Calculated properties

Ti diffusion along the Σ11 (113)[1-10] symmetric tilt grain boundary in bcc Mo | DFT-r2SCAN (remark: this method missed its lab check) | ΔE$_{sub}$ of Ti relative to the most stable Ti state there: 0.00 eV | excess energy of interstitial or interstitialcy Ti over the most favorable Ti state there: 1.32 eV